Relaxed structures from a DFT study of the reaction O-H* + Ge(NMe2)4 → O-Ge(NMe2)3* + HNMe2 (first ligand exchange) on hydroxylated α-Al2O3(0001), with 15.3 bridging OH per nm²

They can include metastable forms, forms that only their symmetry keeps from distorting, and reference structures, such as a clean host or a free molecule. Many lattices were held, and may come from another functional. Learned potentials proposed many of the starting structures, and made any amorphous part.

A free molecule (8 C, 1 Ge, 24 H and 4 N atoms), relaxed in r2SCAN+rVV10:
37
pbc="F F F"
Ge -0.005 0.003 -0.003
C -1.064 0.428 2.586
N 0.073 -0.035 1.823
C 0.885 -1.001 2.531
H -1.613 1.189 2.028
H -1.769 -0.383 2.841
H -0.732 0.881 3.53
H 0.298 -1.86 2.9
H 1.673 -1.385 1.879
H 1.361 -0.537 3.407
C -1.493 -1.3 -2.079
N -1.075 -1.308 -0.694
C -1.015 -2.634 -0.119
H -2.535 -1.642 -2.17
H -1.429 -0.289 -2.489
H -0.879 -1.964 -2.711
H -0.283 -3.288 -0.624
H -0.746 -2.578 0.938
H -1.996 -3.125 -0.188
C -2.187 1.755 -0.63
N -0.755 1.541 -0.647
C 0.009 2.768 -0.584
H -2.712 0.799 -0.582
H -2.509 2.279 -1.541
H -2.514 2.368 0.228
H -0.254 3.427 -1.423
H -0.165 3.335 0.347
H 1.078 2.554 -0.654
C 2.804 0.566 0.143
N 1.746 -0.188 -0.493
C 2.059 -0.581 -1.849
H 3.112 1.446 -0.447
H 2.485 0.913 1.128
H 3.699 -0.061 0.275
H 1.254 -1.19 -2.265
H 2.217 0.281 -2.52
H 2.978 -1.184 -1.87

A slab (49 Al, 8 C, 1 Ge, 45 H, 4 N and 84 O atoms), relaxed in r2SCAN+rVV10 with the first 35 atoms held:
191
Lattice="12.5758 0 0 -6.2879 10.891 0 0 0 27.5" pbc="T T F"
Al 0.001 0 6
Al 8.085 1.556 6
Al 3.594 3.112 6
Al -0.897 4.668 6
Al 7.187 6.224 6
Al 2.696 7.78 6
Al -1.796 9.335 6
O 11.002 0.59 6.137
O 1.299 1.069 6.137
O 3.871 1.453 6.137
O 6.511 2.146 6.137
O 9.383 2.625 6.137
O -0.621 3.009 6.137
O 2.019 3.702 6.137
O 4.892 4.181 6.137
O 7.464 4.565 6.137
O -2.472 5.258 6.137
O 0.401 5.737 6.137
O 2.972 6.121 6.137
O 5.612 6.814 6.137
O -4.091 7.293 6.137
O -1.519 7.677 6.137
O 1.121 8.369 6.137
O 3.994 8.848 6.137
O 6.565 9.233 6.137
O -3.37 9.925 6.137
O -0.498 10.404 6.137
O 2.074 10.788 6.137
Al 5.39 1.038 7.002
Al 0.899 2.594 7.002
Al 8.984 4.149 7.002
Al 4.492 5.705 7.002
Al 0.001 7.261 7.002
Al -4.49 8.817 7.002
Al 3.594 10.373 7.002
Al 2.697 0.518 7.278
Al 10.781 2.074 7.279
Al 6.288 3.63 7.279
Al 1.797 5.187 7.281
Al -2.693 6.743 7.278
Al 5.389 8.3 7.28
Al 0.899 9.855 7.279
O 4.278 0.066 8.278
O 6.789 0.563 8.276
O 9.601 0.935 8.278
O -0.213 1.62 8.279
O 2.296 2.115 8.277
O 5.107 2.492 8.277
O 7.868 3.181 8.284
O 10.378 3.67 8.274
O 0.615 4.042 8.277
O 3.375 4.735 8.284
O 5.886 5.227 8.281
O 8.696 5.599 8.279
O -1.113 6.287 8.276
O 1.401 6.78 8.282
O 4.204 7.152 8.284
O 6.97 7.846 8.279
O -3.089 8.336 8.275
O -0.279 8.708 8.276
O 2.479 9.405 8.278
O 4.993 9.895 8.276
O -4.769 10.266 8.277
Al 3.592 3.11 9.148
Al -0.898 4.664 9.141
Al 7.183 6.226 9.144
Al 8.088 1.555 9.154
Al 2.693 7.786 9.16
Al -1.788 9.332 9.153
Al -6.283 10.887 9.153
Al 5.393 1.036 9.606
Al 0.895 2.588 9.609
Al 8.973 4.149 9.605
Al 4.48 5.712 9.611
Al 0.01 7.256 9.607
Al -4.483 8.819 9.604
Al 3.595 10.377 9.608
O 3.813 8.74 10.449
O 8.367 0.138 10.454
O 11.193 0.478 10.465
O 1.122 0.959 10.465
O 3.87 1.675 10.451
O 6.694 2.045 10.461
O 9.192 2.527 10.471
O -0.635 3.218 10.451
O 2.192 3.585 10.475
O 4.691 4.081 10.472
O 7.451 4.798 10.471
O -2.296 5.137 10.46
O 0.207 5.621 10.464
O 2.965 6.331 10.492
O 5.792 6.711 10.47
O 8.309 7.186 10.455
O -1.506 7.884 10.461
O 1.313 8.254 10.468
O 6.574 9.463 10.452
O -3.167 9.794 10.461
O -0.675 10.295 10.454
Al 2.718 0.489 11.372
Al 10.774 2.055 11.389
Al 6.275 3.637 11.37
Al 1.776 5.183 11.421
Al -2.681 6.734 11.379
Al 5.396 8.334 11.387
Al 0.921 9.877 11.384
Al 0.002 0.027 11.729
Al 8.058 1.598 11.732
Al 3.548 3.101 11.71
Al -0.939 4.641 11.694
Al 7.182 6.269 11.7
Al 2.712 7.787 11.732
Al -1.766 9.328 11.728
O 5.108 2.689 12.55
O -4.744 10.408 12.55
O 6.921 0.475 12.579
H 4.872 0.554 12.627
O 9.596 1.108 12.569
O -0.411 1.547 12.628
O 2.46 1.953 12.602
H 0.33 2.18 12.631
O 7.634 3.136 12.624
O 10.523 3.532 12.614
O 0.597 4.222 12.566
O 5.981 5.186 12.612
O 8.698 5.771 12.574
O -1.331 6.152 12.622
H -0.486 6.619 12.648
O 1.506 6.712 12.619
O 4.247 7.443 12.634
O 6.787 7.785 12.602
O -2.892 8.2 12.615
H 7.525 8.418 12.629
O -0.225 8.988 12.627
O 2.309 9.34 12.576
O 5.138 9.811 12.575
H 3.07 9.945 12.612
O -2.195 10.86 12.605
H 8.387 3.753 12.655
O 3.127 4.604 12.655
H 3.957 5.094 12.694
H 4.687 6.604 12.812
H 0.212 8.146 12.807
H 7.178 0.095 13.423
H 2.891 1.643 13.404
H -1.625 3.267 13.434
H 6.362 4.889 13.445
H -2.457 7.927 13.429
H 5.377 9.439 13.428
H 9.762 1.363 13.476
H 5.333 2.806 13.472
H 0.603 4.405 13.517
H 8.837 6.108 13.461
H 1.731 6.483 13.548
H -4.554 10.622 13.464
H 2.229 3.725 14.749
H 2.507 8.425 14.803
H 1.224 2.287 14.862
H -1.974 5.433 14.912
H 3.97 6.613 14.989
H -2.688 7.019 15.218
H 0.809 8.292 15.246
C 1.514 3.203 15.389
N 1.946 6.527 15.496
C 1.818 7.991 15.534
H -0.98 2.356 15.636
N 0.307 4.013 15.588
H 3.482 5.086 15.743
C -2.165 6.172 15.691
C 3.339 6.168 15.767
H 1.997 2.911 16.338
C -0.699 3.204 16.275
N -0.934 6.64 16.283
Ge 0.587 5.654 16.417
H -2.865 5.757 16.439
H -1.598 3.786 16.487
H 2.051 8.406 16.529
H -1.378 8.688 16.492
H 3.691 6.553 16.738
C -1.111 7.816 17.109
H -0.33 2.787 17.227
H -0.194 8.053 17.652
H -1.912 7.681 17.853
H 2.951 4.92 18.007
N 0.944 5.529 18.23
C 2.125 4.837 18.713
H -1.089 5.766 18.714
H 1.938 3.764 18.894
C -0.175 5.346 19.136
H -0.364 4.283 19.362
H 2.458 5.272 19.666
H 0.021 5.853 20.092

A slab (49 Al, 8 C, 1 Ge, 45 H, 4 N and 84 O atoms), relaxed in r2SCAN+rVV10 with the first 35 atoms held:
191
Lattice="12.5758 0 0 -6.2879 10.891 0 0 0 27.5" pbc="T T F"
Al 0.001 0 6
Al 8.085 1.556 6
Al 3.594 3.112 6
Al -0.897 4.668 6
Al 7.187 6.224 6
Al 2.696 7.78 6
Al -1.796 9.335 6
O 11.002 0.59 6.137
O 1.299 1.069 6.137
O 3.871 1.453 6.137
O 6.511 2.146 6.137
O 9.383 2.625 6.137
O -0.621 3.009 6.137
O 2.019 3.702 6.137
O 4.892 4.181 6.137
O 7.464 4.565 6.137
O -2.472 5.258 6.137
O 0.401 5.737 6.137
O 2.972 6.121 6.137
O 5.612 6.814 6.137
O -4.091 7.293 6.137
O -1.519 7.677 6.137
O 1.121 8.369 6.137
O 3.994 8.848 6.137
O 6.565 9.233 6.137
O -3.37 9.925 6.137
O -0.498 10.404 6.137
O 2.074 10.788 6.137
Al 5.39 1.038 7.002
Al 0.899 2.594 7.002
Al 8.984 4.149 7.002
Al 4.492 5.705 7.002
Al 0.001 7.261 7.002
Al -4.49 8.817 7.002
Al 3.594 10.373 7.002
Al 2.697 0.518 7.275
Al 10.781 2.075 7.278
Al 6.288 3.63 7.277
Al 1.797 5.19 7.285
Al -2.692 6.742 7.277
Al 5.387 8.3 7.282
Al 0.9 9.853 7.279
O 4.279 0.062 8.274
O 6.791 0.561 8.274
O 9.6 0.934 8.279
O -0.214 1.623 8.276
O 2.297 2.114 8.274
O 5.106 2.488 8.276
O 7.869 3.181 8.281
O 10.379 3.672 8.274
O 0.619 4.045 8.28
O 3.374 4.738 8.29
O 5.885 5.225 8.276
O 8.697 5.599 8.277
O -1.108 6.284 8.276
O 1.408 6.783 8.291
O 4.197 7.148 8.301
O 6.967 7.847 8.277
O -3.094 8.338 8.269
O -0.273 8.707 8.277
O 2.476 9.404 8.284
O 4.992 9.896 8.276
O -4.771 10.268 8.274
Al 0.005 0.004 9.146
Al 8.088 1.554 9.15
Al 3.591 3.108 9.144
Al -0.893 4.665 9.148
Al 7.18 6.223 9.135
Al -1.787 9.327 9.144
Al 2.692 7.793 9.191
Al 5.396 1.026 9.599
Al 0.9 2.599 9.612
Al 8.983 4.152 9.601
Al 4.466 5.707 9.617
Al 0.011 7.254 9.616
Al -4.484 8.821 9.595
Al 3.59 10.374 9.61
O 3.874 1.659 10.448
O -0.632 3.23 10.44
O 8.302 7.186 10.444
O -1.529 7.886 10.429
O 6.577 9.471 10.444
O -0.676 10.291 10.447
O 8.364 0.126 10.465
O 11.189 0.483 10.467
O 1.118 0.965 10.461
O 6.7 2.038 10.451
O 9.192 2.527 10.466
O 2.209 3.574 10.475
O 4.704 4.071 10.462
O 7.458 4.797 10.464
O -2.287 5.143 10.458
O 0.229 5.644 10.489
O 5.792 6.708 10.462
O 1.322 8.229 10.496
O 3.803 8.745 10.456
O -3.177 9.803 10.454
O 2.951 6.316 10.555
Al 6.287 3.627 11.349
Al 5.396 8.351 11.342
Al 2.705 0.486 11.372
Al 10.777 2.08 11.381
Al -2.682 6.738 11.363
Al 0.913 9.846 11.398
Al 1.794 5.154 11.5
Al -0.01 0.047 11.72
Al 8.061 1.587 11.72
Al 3.566 3.066 11.695
Al -0.906 4.677 11.704
Al 7.189 6.272 11.686
Al -1.786 9.335 11.708
Al 2.643 7.731 11.813
O 5.133 2.664 12.533
O 0.609 4.215 12.548
O -0.248 8.906 12.5
H 4.861 0.546 12.617
O 6.925 0.465 12.575
O 9.6 1.122 12.573
O -0.416 1.567 12.621
O 2.464 1.946 12.606
H 0.313 2.216 12.632
O 7.64 3.132 12.616
O -2.047 3.564 12.602
H 8.401 3.74 12.638
H 4.028 5.035 12.637
O 5.987 5.179 12.594
O 8.699 5.769 12.566
O -1.314 6.207 12.608
H 4.721 6.545 12.643
H -0.547 6.805 12.583
O 4.302 7.415 12.561
O 6.792 7.789 12.596
O -2.94 8.215 12.573
H 7.548 8.403 12.614
O 2.329 9.33 12.622
O 5.149 9.807 12.586
H 3.092 9.936 12.589
O -4.765 10.421 12.56
O -2.208 10.855 12.616
O 3.193 4.554 12.651
O 1.696 6.686 12.996
H 7.199 0.157 13.441
H 2.899 1.639 13.406
H -1.624 3.283 13.42
H 6.378 4.865 13.417
H -2.573 7.971 13.426
H 0.013 8.571 13.403
H 5.519 9.43 13.389
H 9.764 1.409 13.471
H 5.356 2.784 13.455
H 0.677 4.56 13.506
H 8.85 6.09 13.456
H -4.603 10.712 13.458
H 3.719 7.594 14.024
H 1.571 9.756 14.7
H 1.356 2.887 14.802
H 2.755 3.939 14.782
H -1.508 7.07 14.762
H 4.204 5.376 14.882
H 5.463 6.632 14.936
N 0.266 8.156 14.95
N 0.889 4.908 14.99
Ge 1.53 6.729 14.97
N 3.503 7.373 15.024
H -0.088 10.197 15.14
H -1.702 8.788 15.174
C 1.792 3.783 15.264
H -1.175 5.234 15.277
C 4.495 6.319 15.345
C 0.727 9.487 15.338
H 3.405 9.453 15.332
C -1.106 7.885 15.368
H -0.573 3.656 15.784
C -0.338 4.728 15.76
C 3.805 8.572 15.827
H 4.892 8.681 15.907
H 1.919 3.586 16.334
H 4.577 6.2 16.423
H -1.238 7.62 16.425
H 1.027 9.604 16.387
H -0.252 5.078 16.799
H 3.364 8.456 16.819
N 1.667 6.763 16.973
H 2.993 5.119 17.057
H 0.294 8.29 17.48
C 2.372 5.737 17.7
C 0.866 7.485 17.926
H 1.686 5.05 18.238
H 3.032 6.171 18.478
H 0.144 6.828 18.456
H 1.496 7.937 18.718

A slab (49 Al, 8 C, 1 Ge, 45 H, 4 N and 84 O atoms), relaxed in r2SCAN+rVV10 with the first 35 atoms held:
191
Lattice="12.5758 0 0 -6.2879 10.891 0 0 0 27.5" pbc="T T F"
Al 0.001 0 6
Al 8.085 1.556 6
Al 3.594 3.112 6
Al -0.897 4.668 6
Al 7.187 6.224 6
Al 2.696 7.78 6
Al -1.796 9.335 6
O 11.002 0.59 6.137
O 1.299 1.069 6.137
O 3.871 1.453 6.137
O 6.511 2.146 6.137
O 9.383 2.625 6.137
O -0.621 3.009 6.137
O 2.019 3.702 6.137
O 4.892 4.181 6.137
O 7.464 4.565 6.137
O -2.472 5.258 6.137
O 0.401 5.737 6.137
O 2.972 6.121 6.137
O 5.612 6.814 6.137
O -4.091 7.293 6.137
O -1.519 7.677 6.137
O 1.121 8.369 6.137
O 3.994 8.848 6.137
O 6.565 9.233 6.137
O -3.37 9.925 6.137
O -0.498 10.404 6.137
O 2.074 10.788 6.137
Al 5.39 1.038 7.002
Al 0.899 2.594 7.002
Al 8.984 4.149 7.002
Al 4.492 5.705 7.002
Al 0.001 7.261 7.002
Al -4.49 8.817 7.002
Al 3.594 10.373 7.002
Al 2.697 0.518 7.275
Al 10.78 2.075 7.278
Al 6.289 3.63 7.278
Al 1.797 5.191 7.286
Al -2.692 6.742 7.277
Al 5.387 8.3 7.282
Al 0.9 9.853 7.28
O 4.279 0.062 8.273
O 6.79 0.561 8.273
O 9.6 0.934 8.278
O -0.213 1.623 8.276
O 2.297 2.114 8.273
O 5.106 2.488 8.274
O 7.869 3.181 8.28
O 10.379 3.672 8.273
O 0.619 4.045 8.279
O 3.374 4.738 8.29
O 5.885 5.225 8.276
O 8.698 5.599 8.275
O -1.107 6.284 8.276
O 1.408 6.783 8.292
O 4.196 7.148 8.302
O 6.967 7.847 8.276
O -3.094 8.337 8.268
O -0.273 8.707 8.277
O 2.476 9.404 8.285
O 4.992 9.896 8.275
O -4.771 10.268 8.273
Al 0.004 0.003 9.146
Al 8.089 1.554 9.149
Al 3.591 3.107 9.143
Al -0.894 4.665 9.147
Al 7.18 6.223 9.135
Al -1.787 9.327 9.144
Al 2.692 7.794 9.194
Al 5.397 1.026 9.6
Al 0.899 2.597 9.609
Al 8.983 4.152 9.601
Al 4.467 5.707 9.617
Al 0.011 7.254 9.616
Al -4.485 8.821 9.595
Al 3.59 10.374 9.611
O 3.874 1.659 10.446
O 6.701 2.038 10.448
O -0.632 3.231 10.44
O 8.302 7.185 10.444
O -1.53 7.886 10.429
O 6.575 9.471 10.444
O -0.676 10.29 10.447
O 8.363 0.126 10.464
O 11.19 0.484 10.464
O 1.119 0.964 10.459
O 9.192 2.527 10.464
O 2.209 3.572 10.471
O 4.703 4.07 10.46
O 7.458 4.798 10.461
O -2.285 5.144 10.456
O 0.23 5.643 10.489
O 5.791 6.708 10.463
O 1.321 8.228 10.501
O 3.802 8.746 10.457
O -3.177 9.803 10.452
O 2.951 6.315 10.56
Al 6.288 3.628 11.347
Al 5.394 8.351 11.344
Al 2.705 0.486 11.37
Al 10.778 2.081 11.38
Al -2.682 6.738 11.364
Al 0.913 9.846 11.399
Al 1.794 5.145 11.489
Al -0.009 0.047 11.72
Al 8.062 1.587 11.719
Al 3.567 3.065 11.694
Al -0.906 4.677 11.704
Al 7.188 6.273 11.686
Al -1.787 9.335 11.708
Al 2.641 7.729 11.823
O 5.135 2.665 12.53
O 0.61 4.215 12.546
O -0.25 8.909 12.502
H 4.862 0.545 12.616
O 6.925 0.467 12.575
O 9.602 1.12 12.568
O -0.415 1.568 12.619
O 2.463 1.947 12.603
H 0.313 2.218 12.632
O 7.641 3.132 12.613
O -2.049 3.564 12.599
H 8.403 3.74 12.637
O 3.192 4.556 12.644
H 4.025 5.04 12.617
O 5.988 5.179 12.591
O 8.7 5.767 12.561
O -1.315 6.206 12.609
H -0.546 6.803 12.589
O 4.299 7.423 12.57
O 6.791 7.79 12.596
O -2.941 8.215 12.572
H 7.547 8.405 12.615
O 2.329 9.333 12.623
O 5.148 9.81 12.586
H 3.093 9.937 12.59
O -4.764 10.421 12.557
O -2.209 10.856 12.613
H 4.717 6.555 12.662
O 1.696 6.691 13.015
H 7.199 0.156 13.44
H 2.892 1.642 13.408
H -1.634 3.29 13.422
H 6.374 4.862 13.415
H -2.58 7.975 13.429
H -0.003 8.559 13.403
H 5.514 9.434 13.392
H 9.774 1.391 13.47
H 5.367 2.76 13.452
H 0.688 4.55 13.505
H 8.858 6.071 13.455
H -4.6 10.704 13.458
H 3.705 7.635 14.06
H 1.551 9.724 14.692
H 1.4 2.877 14.826
H 2.787 3.948 14.791
H 4.219 5.386 14.796
H -1.543 7.058 14.771
H 5.47 6.647 14.894
N 0.906 4.893 14.997
Ge 1.517 6.72 14.975
N 3.506 7.367 15.048
N 0.237 8.135 14.952
H -0.111 10.18 15.108
H -1.726 8.763 15.244
C 1.827 3.785 15.276
C 4.512 6.307 15.301
C 0.699 9.47 15.327
H -1.133 5.275 15.39
C -1.125 7.854 15.393
H 3.363 9.423 15.477
H -0.598 3.614 15.655
C -0.311 4.669 15.769
C 3.79 8.523 15.914
H 4.875 8.654 15.993
H 1.955 3.602 16.349
H 4.611 6.132 16.37
H -1.231 7.552 16.443
H 0.986 9.602 16.376
H -0.177 4.874 16.841
H 3.366 8.351 16.904
N 1.589 6.724 16.978
H 2.966 5.127 17.06
H 0.235 8.266 17.49
C 2.457 5.837 17.707
C 0.965 7.599 17.934
H 3.241 6.381 18.279
H 1.901 5.244 18.459
H 1.696 8.234 18.483
H 0.434 7.016 18.711

A slab (49 Al, 8 C, 1 Ge, 45 H, 4 N and 84 O atoms), relaxed in r2SCAN+rVV10 with the first 35 atoms held:
191
Lattice="12.5758 0 0 -6.2879 10.891 0 0 0 27.5" pbc="T T F"
Al 0.001 0 6
Al 8.085 1.556 6
Al 3.594 3.112 6
Al -0.897 4.668 6
Al 7.187 6.224 6
Al 2.696 7.78 6
Al -1.796 9.335 6
O 11.002 0.59 6.137
O 1.299 1.069 6.137
O 3.871 1.453 6.137
O 6.511 2.146 6.137
O 9.383 2.625 6.137
O -0.621 3.009 6.137
O 2.019 3.702 6.137
O 4.892 4.181 6.137
O 7.464 4.565 6.137
O -2.472 5.258 6.137
O 0.401 5.737 6.137
O 2.972 6.121 6.137
O 5.612 6.814 6.137
O -4.091 7.293 6.137
O -1.519 7.677 6.137
O 1.121 8.369 6.137
O 3.994 8.848 6.137
O 6.565 9.233 6.137
O -3.37 9.925 6.137
O -0.498 10.404 6.137
O 2.074 10.788 6.137
Al 5.39 1.038 7.002
Al 0.899 2.594 7.002
Al 8.984 4.149 7.002
Al 4.492 5.705 7.002
Al 0.001 7.261 7.002
Al -4.49 8.817 7.002
Al 3.594 10.373 7.002
Al 2.697 0.518 7.276
Al 10.78 2.075 7.278
Al 6.288 3.63 7.278
Al 1.797 5.191 7.286
Al -2.692 6.742 7.277
Al 5.387 8.3 7.282
Al 0.9 9.853 7.28
O 4.279 0.062 8.273
O 6.79 0.561 8.273
O 9.6 0.934 8.278
O -0.213 1.623 8.276
O 2.297 2.114 8.273
O 5.106 2.488 8.275
O 7.869 3.181 8.28
O 10.379 3.672 8.273
O 0.62 4.045 8.279
O 3.374 4.739 8.29
O 5.885 5.225 8.276
O 8.698 5.6 8.276
O -1.108 6.284 8.275
O 1.408 6.783 8.292
O 4.196 7.148 8.302
O 6.967 7.847 8.276
O -3.094 8.337 8.268
O -0.273 8.707 8.277
O 2.476 9.404 8.284
O 4.992 9.896 8.275
O -4.771 10.268 8.273
Al 0.004 0.003 9.146
Al 8.089 1.554 9.149
Al 3.591 3.107 9.144
Al -0.893 4.665 9.146
Al 7.18 6.223 9.135
Al -1.787 9.327 9.144
Al 2.692 7.794 9.193
Al 5.396 1.026 9.6
Al 0.899 2.598 9.61
Al 8.983 4.152 9.601
Al 4.467 5.707 9.617
Al 0.011 7.254 9.616
Al -4.485 8.821 9.595
Al 3.59 10.374 9.61
O 3.874 1.659 10.447
O 6.701 2.038 10.448
O -0.633 3.23 10.438
O 8.303 7.185 10.444
O -1.53 7.886 10.429
O 6.575 9.471 10.444
O -0.676 10.29 10.447
O 8.363 0.126 10.464
O 11.19 0.484 10.464
O 1.119 0.964 10.459
O 9.192 2.527 10.464
O 2.21 3.573 10.471
O 4.703 4.071 10.462
O 7.458 4.798 10.462
O -2.286 5.144 10.457
O 0.229 5.644 10.488
O 5.791 6.708 10.464
O 1.322 8.228 10.5
O 3.802 8.745 10.457
O -3.177 9.803 10.453
O 2.952 6.315 10.56
Al 6.288 3.628 11.348
Al 5.394 8.351 11.345
Al 2.705 0.486 11.37
Al 10.778 2.08 11.379
Al -2.681 6.737 11.364
Al 0.913 9.846 11.398
Al 1.793 5.148 11.491
Al -0.009 0.048 11.719
Al 8.062 1.587 11.719
Al 3.566 3.065 11.696
Al -0.905 4.676 11.703
Al 7.188 6.273 11.687
Al -1.786 9.335 11.708
Al 2.641 7.729 11.821
O 5.134 2.664 12.53
O 0.611 4.211 12.542
O -0.249 8.909 12.502
H 4.862 0.545 12.615
O 6.925 0.467 12.575
O 9.602 1.12 12.567
O -0.415 1.568 12.618
O 2.463 1.946 12.605
H 0.311 2.22 12.63
O 7.641 3.132 12.613
O -2.049 3.564 12.598
H 8.403 3.74 12.638
H 4.022 5.038 12.622
O 5.988 5.179 12.592
O 8.7 5.768 12.563
O -1.313 6.206 12.609
H -0.544 6.802 12.588
O 4.299 7.423 12.572
O 6.791 7.79 12.596
O -2.939 8.215 12.574
H 7.547 8.406 12.615
O 2.329 9.332 12.622
O 5.148 9.811 12.586
H 3.093 9.937 12.589
O -4.764 10.42 12.557
O -2.208 10.856 12.613
O 3.19 4.554 12.65
H 4.718 6.555 12.662
O 1.694 6.689 13.007
H 7.198 0.156 13.44
H 2.895 1.639 13.407
H -1.635 3.287 13.421
H 6.375 4.862 13.415
H -2.575 7.973 13.429
H -0.003 8.559 13.403
H 5.515 9.434 13.391
H 9.774 1.389 13.47
H 5.367 2.758 13.452
H 0.697 4.546 13.503
H 8.854 6.08 13.456
H -4.6 10.703 13.457
H 3.709 7.625 14.061
H 1.555 9.723 14.684
H 1.398 2.878 14.814
H 4.214 5.376 14.777
H -1.543 7.06 14.786
H 2.785 3.948 14.871
H 5.466 6.629 14.923
N 0.894 4.891 14.982
Ge 1.515 6.714 14.971
N 3.501 7.353 15.047
N 0.241 8.133 14.953
H -0.102 10.179 15.119
H -1.18 5.206 15.194
C 1.798 3.78 15.298
C 4.499 6.286 15.305
H -1.719 8.766 15.254
C 0.709 9.467 15.327
C -1.119 7.857 15.403
H 3.351 9.404 15.502
H -0.595 3.611 15.673
C -0.363 4.684 15.694
C 3.786 8.501 15.925
H 4.87 8.634 15.998
H 1.869 3.583 16.374
H 4.574 6.093 16.372
H 1.008 9.595 16.374
H -1.221 7.557 16.454
H -0.312 5.003 16.746
H 3.368 8.314 16.915
N 1.581 6.704 16.976
H 2.938 5.089 17.064
H 0.246 8.261 17.492
C 2.427 5.798 17.709
C 0.972 7.589 17.933
H 3.208 6.327 18.298
H 1.851 5.206 18.447
H 1.713 8.219 18.476
H 0.441 7.013 18.715

A slab (49 Al, 8 C, 1 Ge, 45 H, 4 N and 84 O atoms), relaxed in r2SCAN+rVV10 with the first 35 atoms held:
191
Lattice="12.5758 0 0 -6.2879 10.891 0 0 0 27.5" pbc="T T F"
Al 0.001 0 6
Al 8.085 1.556 6
Al 3.594 3.112 6
Al -0.897 4.668 6
Al 7.187 6.224 6
Al 2.696 7.78 6
Al -1.796 9.335 6
O 11.002 0.59 6.137
O 1.299 1.069 6.137
O 3.871 1.453 6.137
O 6.511 2.146 6.137
O 9.383 2.625 6.137
O -0.621 3.009 6.137
O 2.019 3.702 6.137
O 4.892 4.181 6.137
O 7.464 4.565 6.137
O -2.472 5.258 6.137
O 0.401 5.737 6.137
O 2.972 6.121 6.137
O 5.612 6.814 6.137
O -4.091 7.293 6.137
O -1.519 7.677 6.137
O 1.121 8.369 6.137
O 3.994 8.848 6.137
O 6.565 9.233 6.137
O -3.37 9.925 6.137
O -0.498 10.404 6.137
O 2.074 10.788 6.137
Al 5.39 1.038 7.002
Al 0.899 2.594 7.002
Al 8.984 4.149 7.002
Al 4.492 5.705 7.002
Al 0.001 7.261 7.002
Al -4.49 8.817 7.002
Al 3.594 10.373 7.002
Al 2.696 0.518 7.277
Al 10.78 2.075 7.278
Al 6.289 3.63 7.279
Al 1.798 5.189 7.282
Al -2.693 6.742 7.278
Al 5.388 8.3 7.282
Al 0.9 9.854 7.28
O 4.278 0.063 8.277
O 6.788 0.56 8.276
O 9.599 0.934 8.277
O -0.213 1.623 8.276
O 2.298 2.114 8.273
O 5.107 2.488 8.277
O 7.867 3.181 8.281
O 10.378 3.672 8.273
O 0.618 4.045 8.277
O 3.376 4.737 8.286
O 5.887 5.226 8.278
O 8.698 5.6 8.278
O -1.109 6.286 8.277
O 1.405 6.781 8.285
O 4.201 7.151 8.293
O 6.968 7.847 8.277
O -3.093 8.338 8.271
O -0.276 8.708 8.278
O 2.478 9.404 8.281
O 4.991 9.895 8.276
O -4.772 10.268 8.275
Al 0.002 0.001 9.15
Al 3.593 3.109 9.144
Al -0.896 4.665 9.144
Al 7.182 6.226 9.14
Al -1.79 9.328 9.149
Al 8.088 1.554 9.152
Al 2.692 7.789 9.173
Al 5.394 1.028 9.605
Al 0.897 2.594 9.606
Al 8.979 4.152 9.604
Al 4.479 5.709 9.614
Al 0.01 7.259 9.611
Al -4.489 8.823 9.601
Al 3.591 10.376 9.612
O -0.632 3.234 10.439
O 8.302 7.188 10.448
O -1.527 7.888 10.44
O 6.571 9.469 10.449
O 8.361 0.125 10.461
O 11.19 0.487 10.459
O 1.119 0.966 10.461
O 3.872 1.663 10.454
O 6.696 2.036 10.459
O 9.189 2.526 10.462
O 2.211 3.574 10.461
O 4.703 4.074 10.466
O 7.458 4.798 10.466
O -2.287 5.146 10.461
O 0.227 5.639 10.479
O 2.964 6.323 10.525
O 5.794 6.71 10.467
O 1.324 8.236 10.48
O 3.805 8.744 10.46
O -3.178 9.804 10.46
O -0.678 10.289 10.457
Al 2.704 0.494 11.38
Al 10.775 2.081 11.377
Al 6.287 3.631 11.364
Al 1.798 5.152 11.433
Al -2.693 6.738 11.366
Al 5.397 8.342 11.379
Al 0.912 9.843 11.393
Al -0.009 0.045 11.722
Al 8.057 1.583 11.724
Al 3.565 3.076 11.703
Al -0.905 4.681 11.704
Al 7.179 6.27 11.695
Al -1.795 9.343 11.718
Al 2.705 7.769 11.768
O 5.126 2.665 12.545
O 0.625 4.198 12.528
H -0.585 6.873 12.524
O -0.256 8.885 12.516
O 6.933 0.451 12.595
H 4.853 0.559 12.641
O 9.601 1.124 12.56
O -0.415 1.571 12.613
O 2.452 1.965 12.61
H 0.322 2.21 12.626
O 7.642 3.126 12.617
O -2.046 3.571 12.596
H 8.404 3.733 12.644
O 3.177 4.582 12.639
H 3.998 5.086 12.568
O 5.997 5.171 12.605
O 8.699 5.772 12.568
O -1.303 6.221 12.609
O 4.275 7.47 12.616
O 6.791 7.789 12.6
O -2.933 8.214 12.595
H 7.539 8.411 12.631
O 2.295 9.322 12.615
O 5.139 9.827 12.578
H 3.063 9.921 12.633
O -4.76 10.425 12.555
O -2.212 10.863 12.62
O 1.645 6.665 12.8
H 4.697 6.642 12.862
H 7.272 0.122 13.431
H 2.857 1.671 13.431
H -1.649 3.268 13.418
H 6.388 4.87 13.432
H -2.541 7.956 13.434
H 0.009 8.682 13.442
H 5.425 9.445 13.412
H 9.772 1.347 13.476
H 5.324 2.831 13.466
H 0.757 4.426 13.486
H 8.83 6.105 13.457
H -4.595 10.682 13.463
H 4.266 5.574 14.471
Ge 1.52 6.656 14.564
H 11.245 0.69 14.841
H -1.262 5.194 14.767
N 0.432 8.108 15.029
N 0.809 4.989 15.067
H 5.128 6.965 15.138
H -1.428 7.133 15.127
H 2.06 9.43 15.077
H 6.757 9.911 15.12
H 0.457 10.186 15.248
H 2.742 4.204 15.35
C 4.316 6.249 15.324
H 4.352 9.174 15.3
H -0.737 3.642 15.436
C -0.566 4.729 15.468
H -1.457 8.867 15.492
C 1.075 9.318 15.527
H 1.417 3.076 15.635
N 3.04 6.9 15.559
C -0.884 7.937 15.623
C 10.759 0.28 15.745
H 9.674 0.399 15.656
C 1.741 4.116 15.772
C 6.229 9.556 16.026
N 4.795 9.775 15.992
H 6.446 8.494 16.148
H 4.595 5.638 16.197
H -0.796 5.059 16.493
H 11.086 0.881 16.602
H 1.177 9.336 16.622
H -0.853 7.72 16.703
H 1.789 4.314 16.854
H 6.657 10.091 16.88
C 2.789 7.125 16.978
H 1.737 7.362 17.158
H 3.393 7.962 17.352
H 3.028 6.23 17.574
